r²SCAN predicts that the (V(Ga) + S(O)) complex in monoclinic gallium(III) oxide (on the Ga site with 4 O neighbours at a mean 1.84 Å and the O site with 3 Ga neighbours at a mean 1.87 Å, net spin 0 μB at charge +3 and 1 μB at charge +2) (remark: it has rearranged away from the named sites; the same atoms are lower as another defect; one charge is never the lowest (negative U); one vibration describes it poorly; from an extrapolated curve; such barriers missed their lab check, and real ones can be far lower) has a height of the crossing point above the initial-state minimum in the configuration coordinate diagram, electron capture at q = +3 of 0.16 eV and a Marcus activation energy for electron capture by the defect in charge state +3 of 0.15 eV. HSE06 gives the V(N) defect in h-boron nitride (net spin 1 μB at charge 0 and 0 μB at charge -1) (remark: such barriers missed their lab check, and real ones can be far lower) a height of the crossing point above the initial-state minimum in the configuration coordinate diagram, electron capture at q = 0 of 0.31 eV and a Marcus activation energy for electron capture by the defect in charge state 0 of 0.12 eV. r²SCAN predicts that the As(Al) defect in AlN (aluminum nitride) (net spin 1 μB at charge +1 and 0 μB at charge 0) (remark: one charge is never the lowest (negative U); one vibration describes it poorly; such barriers missed their lab check, and real ones can be far lower) has a height of the crossing point above the initial-state minimum in the configuration coordinate diagram, electron capture at q = +1 of 1.30 eV, a Marcus activation energy for electron capture by the defect in charge state +1 of 0.24 eV, a classical hole-capture energy barrier from the crossing of the configuration-coordinate curves, initial charge 0 of 0.50 eV and an Eb (Marcus), hole capture, q = 0 of 0.23 eV. HISS predicts that the (H(i) + Ca(Hf)) complex in m-hafnia (net spin 1 μB at charge +2 and 0 μB at charge +1) (remark: the same atoms are lower as another defect; the host also self-traps holes; from an extrapolated curve; such barriers missed their lab check, and real ones can be far lower) has a classical hole-capture energy barrier from the crossing of the configuration-coordinate curves, initial charge +1 of 0.07 eV and an Eb (Marcus), hole capture, q = +1 of 0.07 eV. HISS gives the Cu(Ti) defect in rutile titania (space group P42/mnm) (net spin 4 μB at charge +1 and 3 μB at charge 0) (remark: the same atoms are lower as another defect; a real capture probably passes through an excited state; depends on the cell's size; the host also self-traps holes; from an extrapolated curve; such barriers missed their lab check, and real ones can be far lower) a classical hole-capture energy barrier from the crossing of the configuration-coordinate curves, initial charge 0 of 0.05 eV and an Eb (Marcus), hole capture, q = 0 of 0.03 eV. HSE06 predicts that the Sb(Y) defect in cubic yttria (space group Ia-3) (on the Y site with 6 O neighbours at a mean 2.28 Å, net spin 1 μB at charge -1 and 0 μB at charge -2) (remark: one charge is never the lowest (negative U); such barriers missed their lab check, and real ones can be far lower) has a height of the crossing point above the initial-state minimum in the configuration coordinate diagram, electron capture at q = -1 of 0.01 eV and a Marcus activation energy for electron capture by the defect in charge state -1 of 0.02 eV. HISS gives the (Sn(Si) + N(Si)) complex in Si (silicon) (net spin 1 μB at charge 0 and 0 μB at charge -1) (remark: such barriers missed their lab check, and real ones can be far lower) a height of the crossing point above the initial-state minimum in the configuration coordinate diagram, electron capture at q = 0 of 0.00 eV, a Marcus activation energy for electron capture by the defect in charge state 0 of 0.00 eV and an Eb (Marcus), hole capture, q = -1 of 1.00 eV. HISS predicts that the (Li(Ga) + B(Ga)) complex in GaN (gallium(III) nitride) (net spin 0 μB at charge 0 and 1 μB at charge -1) (remark: the same atoms are lower as another defect; a lower electronic state was found; the carrier changes its orbital on the way; one vibration describes it poorly; from an extrapolated curve; such barriers missed their lab check, and real ones can be far lower) has a height of the crossing point above the initial-state minimum in the configuration coordinate diagram, electron capture at q = 0 of 0.12 eV. HSE06 predicts that P on C's site next to interstitial H in 4H-SiC (space group P63mc) (on the quasi-cubic site of C, net spin 0 μB at charge +2 and 1 μB at charge +1, in a metastable form at charge +1) (remark: one charge is never the lowest (negative U); it has rearranged away from the named sites; the pair isn't bound at some charges; one vibration describes it poorly; from an extrapolated curve; such barriers missed their lab check, and real ones can be far lower) has a height of the crossing point above the initial-state minimum in the configuration coordinate diagram, electron capture at q = +2 of 0.00 eV and a Marcus activation energy for electron capture by the defect in charge state +2 of 0.00 eV. HSE06 gives the (Si(N) + B(Si)) complex in beta-silicon nitride (on the N site with 3 Si neighbours at a mean 1.73 Å, net spin 1 μB at charge -1 and 0 μB at charge -2, in a metastable form at charge -2) (remark: one charge is never the lowest (negative U); the same atoms are lower as another defect; such barriers missed their lab check, and real ones can be far lower) a height of the crossing point above the initial-state minimum in the configuration coordinate diagram, electron capture at q = -1 of 0.00 eV and a Marcus activation energy for electron capture by the defect in charge state -1 of 0.00 eV. DD-r2SCAN predicts that As on O's site in wurtzite ZnO (space group P63mc) (net spin 0 μB at charge +3 and 1 μB at charge +2) (remark: it has rearranged away from the named sites; the same atoms are lower as another defect; a lower electronic state was found; one charge is never the lowest (negative U); one vibration describes it poorly; such barriers missed their lab check, and real ones can be far lower) has a classical hole-capture energy barrier from the crossing of the configuration-coordinate curves, initial charge +2 of 0.10 eV. r²SCAN gives Ta on Hf's site next to interstitial H in HfZrO4 (space group Pc) (net spin 1 μB at charge -1 and 0 μB at charge -2, in a metastable form at charge -2) (remark: such barriers missed their lab check, and real ones can be far lower) a height of the crossing point above the initial-state minimum in the configuration coordinate diagram, electron capture at q = -1 of 0.19 eV. HSE06 predicts that the (H(i) + Hf(Al)) complex in α-aluminum oxide (space group R-3c) (net spin 0 μB at charge +2 and 1 μB at charge +1, in a metastable form at charge +2) (remark: one charge is never the lowest (negative U); the pair isn't bound at some charges; one vibration describes it poorly; such barriers missed their lab check, and real ones can be far lower) has a classical hole-capture energy barrier from the crossing of the configuration-coordinate curves, initial charge +1 of 0.05 eV. HISS predicts that the (Zn(Ga) + N(O)) complex in InGaZnO4 (IGZO) (space group P2/m) (with its cations ordered, on the O site with 2 Ga + 2 Zn neighbours at a mean 1.99 Å, net spin 2 μB at charge +2 and 1 μB at charge +1, in a metastable form at charge +1) (remark: one charge is never the lowest (negative U); such barriers missed their lab check, and real ones can be far lower) has a height of the crossing point above the initial-state minimum in the configuration coordinate diagram, electron capture at q = +2 of 0.00 eV, a Marcus activation energy for electron capture by the defect in charge state +2 of 0.00 eV, a classical hole-capture energy barrier from the crossing of the configuration-coordinate curves, initial charge +1 of 0.19 eV and an Eb (Marcus), hole capture, q = +1 of 0.12 eV. r²SCAN gives the (P(Si) + P(Si)) complex in alpha-quartz silicon dioxide (net spin 1 μB at charge -1 and 0 μB at charge -2, in a metastable form at charge -1) (remark: one charge is never the lowest (negative U); one vibration describes it poorly; such barriers missed their lab check, and real ones can be far lower) a height of the crossing point above the initial-state minimum in the configuration coordinate diagram, electron capture at q = -1 of 0.00 eV, a Marcus activation energy for electron capture by the defect in charge state -1 of 0.00 eV and an Eb (Marcus), hole capture, q = -2 of 1.42 eV. HSE06 predicts that the Fe(Zr) defect in monoclinic zirconium dioxide (net spin 5 μB at charge -1 and 4 μB at charge -2) (remark: the carrier changes its orbital on the way; from an extrapolated curve; such barriers missed their lab check, and real ones can be far lower) has a height of the crossing point above the initial-state minimum in the configuration coordinate diagram, electron capture at q = -1 of 0.23 eV. HSE06 predicts that the Sb(Ga) defect in GaSb (gallium antimonide) (net spin 0 μB at charge +2 and 1 μB at charge +1) (remark: from an extrapolated curve; such barriers missed their lab check, and real ones can be far lower) has a height of the crossing point above the initial-state minimum in the configuration coordinate diagram, electron capture at q = +2 of 0.37 eV. DD-r2SCAN predicts that the Tc(In) defect in c-indium(III) oxide (on the In site with 6 O neighbours at a mean 2.19 Å, net spin 1 μB at charge +3 and 2 μB at charge +2) (remark: from an extrapolated curve; such barriers missed their lab check, and real ones can be far lower) has a height of the crossing point above the initial-state minimum in the configuration coordinate diagram, electron capture at q = +3 of 0.43 eV. HISS gives the V(O) defect in tetragonal stannous oxide (net spin 0 μB at charge +2 and 1 μB at charge +1) (remark: one charge is never the lowest (negative U); such barriers missed their lab check, and real ones can be far lower) a classical hole-capture energy barrier from the crossing of the configuration-coordinate curves, initial charge +1 of 0.03 eV. r²SCAN predicts that the V(Zr) defect in ZrSiO4 (zirconium orthosilicate) (space group I41/amd) (net spin 0 μB at charge 0 and 1 μB at charge -1, in a metastable form at charge -1) (remark: the spin is unsure; a lower electronic state was found; one charge is never the lowest (negative U); the carrier changes its orbital on the way; such barriers missed their lab check, and real ones can be far lower) has a classical hole-capture energy barrier from the crossing of the configuration-coordinate curves, initial charge -1 of 0.01 eV. r²SCAN predicts that the Cu(Ga) defect in GaP (gallium(III) phosphide) (net spin 2 μB at charge 0 and 1 μB at charge -1) (remark: from an extrapolated curve; such barriers missed their lab check, and real ones can be far lower) has a classical hole-capture energy barrier from the crossing of the configuration-coordinate curves, initial charge -1 of 0.15 eV. HISS gives Ga on As's site in zinc-blende GaAs (space group F-43m) (net spin 1 μB at charge -1 and 0 μB at charge -2) (remark: such barriers missed their lab check, and real ones can be far lower) a height of the crossing point above the initial-state minimum in the configuration coordinate diagram, electron capture at q = -1 of 0.17 eV, a Marcus activation energy for electron capture by the defect in charge state -1 of 0.26 eV and an Eb (Marcus), hole capture, q = -2 of 0.33 eV. r²SCAN gives the Cu(Cd) defect in CdTe (cadmium telluride) (net spin 1 μB at charge 0 and 0 μB at charge -1) (remark: from an extrapolated curve; such barriers missed their lab check, and real ones can be far lower) a classical hole-capture energy barrier from the crossing of the configuration-coordinate curves, initial charge -1 of 0.09 eV. HISS predicts that the Tc(Sn) defect in rutile stannic oxide (space group P42/mnm) (net spin 2 μB at charge +1 and 3 μB at charge 0) (remark: such barriers missed their lab check, and real ones can be far lower) has a height of the crossing point above the initial-state minimum in the configuration coordinate diagram, electron capture at q = +1 of 0.42 eV, a Marcus activation energy for electron capture by the defect in charge state +1 of 0.48 eV and an Eb (Marcus), hole capture, q = 0 of 0.14 eV.